First-principles data

Formula  Symmetry  System  Method  Remark  Result
SrGeF6  R-3, #148  -  r2SCAN  -  crystallographic density Dx 4.65 g/cm^3; energy above the lowest-energy combination of other phases -160 meV/atom; cohesive energy (E_coh) 4.70 eV atom⁻¹
(101) BaSrF4 surface  P4/mmm, #123  -  r2SCAN  -  ionization energy 7.7 eV
Ba2La2Bi3  R-3m, #166  -  r²SCAN+rVV10  the magnetic order is undecided  net spin moment 0.1 Bohr magnetons per atom
Fe2O3  Pbcn, #60  ion: H, by: interstitial, directions: 1  a learned potential (on structures that it relaxed and DFT didn't)  -  hydrogen interstitial migration energy along the most favorable pathway (machine-learning potential) 0.18 eV
TaBO4  I41/a  (114) surface  r2SCAN  -  ionization energy 9.0 eV
Sr3Ga3Ge2TaO14  P321, #150  -  r2SCAN  -  ΔHf -2.6 eV atom⁻¹
(01-11) BAsO3 surface  P-3, #147  -  r²SCAN+rVV10  -  surface energy 0.2 J/m²
La27As22Te7  C2/m, #12  no spin  r²SCAN+rVV10  -  theoretical energy band gap 0.0 eV
Pb2HfS4  Pbam  -  r²SCAN+rVV10  -  net spin moment 0.0 Bohr magnetons per atom
AlMoO4  C2/m, #12  -  r2SCAN  -  crystallographic density Dx 5.26 g/cm^3; energy above the lowest-energy combination of other phases 1 meV/atom; cohesive energy (E_coh) 6.04 eV atom⁻¹
Ni5Ir10Au3  P-3m1, #164  -  r2SCAN  -  B0 248 GPa
LiFeSb2O7  C2221  element: O  r²SCAN+U  -  formation energy of a surface O vacancy 1.49 eV